r2SCAN gives a nearest-neighbor V_Al–H_i pair in θ-Al2O3 (C2/m) (charge 0, C1 symmetry, local vibrational mode: the only one, mainly a stretch of O-H) a share of the mode's kinetic energy (on the defect's H) of 0.94 and a share of the mode's kinetic energy (on an O 0.97 Å from the defect's H) of 0.06. rev-vdW-DF2 predicts that the reaction MoH2(cyclo[CCHCHCHCH])(Cp)* → MoH2(Cp)* + cyclo[CCHCHCHCH]* on Si-terminated Mo5Si3(110) (remark: this method missed its lab check) has an activation barrier from the adsorbed reactant of 0.50 eV. RPBE//r²SCAN+rVV10 gives the reaction H2O(g) → O(surface) + H2(g) on O adsorbed on clean Ag(111), coverage 27.8 nm⁻² (0.86 nm² cell) (remark: r2SCAN+rVV10 missed its lab check; a rebuilt layer, which a real surface needn't reach; the slab may be too thin) a mean reaction energy (from zero up to this coverage) of 2.42 eV. PBEsol on HSE06 geometries predicts that a nearest-neighbor Zn_In–Zn_In pair in bixbyite In2O3 (charge -1, spin 1/2, on the In site with 6 O at a mean 2.18 Å and the In site with 6 O at a mean 2.19 Å, about C1 symmetry, nucleus: Zn with 6 O at 2.07 to 2.25 Å, part of the defect, 2.07 Å from the atom with the most spin) (remark: this charge is never the stable one) has a net spin on the atom (in its Voronoi cell) of 0.043 electrons. rev-vdW-DF2 gives an ordered monolayer of the aminosilane C12H29NSi (O-H* + R-SiMe2(NMe2) → O-SiMe2R* + HNMe2, R = octyl) on 4H-polytype SiC(0001) with every topmost Si atom bearing one OH (3.05 molecules per nm², 1 per cell) (remark: not checked against measurements; on the hexagonally stacked one of this polytype's two terraces) a reaction energy per molecule (from the uncoated surface and the gas, negative if favourable) of -0.65 eV and a reaction energy per area (from the uncoated surface and the gas, negative if favourable) of -2.0 eV/nm². rev-vdW-DF2 predicts that H* on Al/Co-terminated CoAl(110) with 4.4 AlCl* per nm² (0.91 nm² cell) (remark: this method missed its lab check on clean surfaces) has a formation energy (against H2(g)) of -0.66 eV and a change in adsorption energy from the clean surface (positive if weaker) of 0.07 eV. r²SCAN ΔSCF on r²SCAN+rVV10 geometries predicts that an O atom (in C4O4W; bonded to C, and to 3 Ta of the surface; one of 3 alike) of the adsorbed product of the step W(CO)5* → W(CO)4* + CO* (earlier: W(CO)6 dissociates at its bond to CO) on clean Ta(110) (coverage 0.81 per nm²) (remark: its lab check passed, but had no case like this; the product may have lower forms) has a core-level O 1s binding energy (from the Fermi level, calibrated to one measured line) of 532.10 eV. PBEsol on HSE06 geometries gives a nearest-neighbor F_O–Y_Hf pair in HfZrO4 (Pc) (polar orthorhombic phase, Hf and Zr in alternate (001) planes, charge +1, spin 1/2, on the O site with 2 Hf and 1 Zr at a mean 2.11 Å, about C1 symmetry, nucleus: Hf with 7 O at 2.00 to 2.25 Å, 3.13 Å from the atom with the most spin) (remark: a lower, rearranged state exists) a net spin on the atom (in its Voronoi cell) of -0.004 electrons. r²SCAN on HSE06 geometries predicts that a nearest-neighbor Te_P–V_Ga pair in GaP (charge -1, spin 1/2, about Cs symmetry, nucleus: P with 4 Ga at 2.36 to 2.38 Å, 3.79 Å from the atom with the most spin, mean of 2 alike) has a net spin on the atom (in its Voronoi cell) of 0.046 electrons. HSE06 predicts that a regular O atom (as a self-trapping site) near the interface of amorphous HfO2 on amorphous InGaZn4O7 (3.6 Å into the amorphous HfO2 from interface 2, at a site bonded to 3 Hf) (remark: one site in one model; the glass itself may hold the carrier; not converged with the cell's size; this method missed its lab check; includes rebonding) has a mass-weighted displacement ΔQ between the charge states (+2/+1) of 9.2 amu^½ Å. r2SCAN gives an O atom (bonded to 2 Ga and 1 Zn; 3.25 Å from the defect) at interstitial H (charge +1; as a hydroxyl; nearest metals Ga at 2.5 Å, Ga at 2.6 Å, Ga at 2.6 Å, Ga at 2.7 Å and Ga at 3.3 Å) in Ga-Zn-O in the amorphous phase (Ga:Zn at. ratio 5:1) (remark: not checked against measurements; a learned potential made the glass; includes a lasting rearrangement of the glass; without the cell's charged background, about 0.2 eV higher per unit of positive charge; with the core hole its sign may differ) an initial-state O 1s binding-energy shift (relative to its element's mean in the defect-free film) of 0.20 eV and an initial-state O 1s binding-energy shift (relative to the same atom without the defect) of 0.21 eV. r2SCAN gives a Ga atom (neighbours O at 1.85, 1.87, 1.99 and 2.26 Å; H at 1.57 Å; nearest metal Ga at 3.12 Å; 1.57 Å from the defect) at an O vacancy holding one H (charge -1; as H on metal; the missing O was bonded to 1 In, 2 Ga and 1 Zn; nearest metals Ga at 1.8 Å, Ga at 2.2 Å, In at 2.5 Å, Ga at 3.0 Å and Zn at 3.2 Å) in amorphous In-Ga-Zn oxide (In:Ga:Zn = 3:2:1) (remark: such values missed their lab check; a learned potential made the glass; it may ionize in a larger cell; metals trap two of the electrons, and in HSE06 such forms are almost never as stable as charge +1; includes a lasting rearrangement of the glass) a quadrupole coupling C_Q of ⁷¹Ga of 21.7 MHz and a field-gradient asymmetry η of 0.84.